crystal  space group  system  theory  remark  ionization potential (IP) [eV]
Sr2Cu2ZnO2Se2(100) slab  I4/mmm, No. 139  film 6.0 angstroms in thickness  hybrid DFT (HSE06)  -  4.05
AgSbS2(100) slab  P2/c, No. 13  film 9.8 angstroms in thickness  MS1  -  5.23
LaTlSeTe(11-20) slab  R3m, No. 160  film 11.2 angstroms in thickness  rSCAN  -  4.46
InCrS3  -  neutral missing S atom (v_S) (next to 1 Cr and 2 In) in a sheet, supercell size: 20 atoms  r²SCAN+rVV10  doubtful  6.23
LaH2Cl  R-3m, No. 166  sheet, 3L  HISS  -  7.01
YAgSnTe3(001) slab  P21/m, No. 11  film 9.4 angstroms in thickness  DFT (PBEsol)  -  5.08
ordered CdS0.4Se0.6(100) slab  Imm2, No. 44  film 6.3 angstroms in thickness  DFT (PBEsol)  -  5.71
RhPCl2  -  sheet  AM05  doubtful  6.80
Ag2HgSiS3Te(010) slab  Cm, No. 8  film 11.9 angstroms in thickness  DFT (PBEsol)  -  5.65
Sr2Sn(001) slab  Pnma, No. 62  film 20.0 angstroms in thickness  DFT (PBEsol)  -  2.53
K2HOBr(100) slab  P21/m, No. 11  film 19.0 angstroms in thickness  DFT (PBEsol)  -  4.47
CsHSe(100) slab  P21/m, No. 11  film 9.5 angstroms in thickness  hybrid DFT (HSE06)  -  4.75
TeAsCl  -  neutral missing Cl atom (v_Cl) in a sheet, supercell size: 36 atoms  DFT (PBEsol)  doubtful  5.45
YbF3  -  (010) film, approximately 10 Å thick, with H on the outermost F sites  DFT (r2SCAN)  4f levels left out  7.16
BaAg2HfSe4  I222  (001) surface, 12.7 Å film  HSE03  -  5.45
GaBNP  -  neutral missing Ga atom (v_Ga) in a sheet, supercell size: 32 atoms  HISS  doubtful  5.81
NaBH3(010) slab  P-1, No. 2  film 12.7 angstroms in thickness  r²SCAN+D3(BJ)  -  4.93
Ba2InO3F(100) slab  P4/nmm, No. 129  film 10.4 angstroms in thickness  DFT (r2SCAN)  -  4.16
KBaHgSb(110) slab  F-43m, No. 216  film 8.7 angstroms in thickness  N12-SX  -  3.05
Cu2HfSe3  P21/m  sheet, 2 layers  HISS+SOC  -  5.64
Tl2CdGeS4(001) slab  I-42m, No. 121  film 13.0 angstroms in thickness  hybrid DFT (HSE06)  -  5.86
Sr2ZnPBi  P21/m  (010) surface, 8.9 Å film  PBEsol+D3(BJ)  -  4.02
Ga4AlAs4Sb(11-20) slab  R3m, No. 160  film 8.1 angstroms in thickness  DFT (LDA)  -  5.08
KCuO2(100) slab  Cmcm, No. 63  film 8.9 angstroms in thickness  DFT (PBEsol)  -  3.65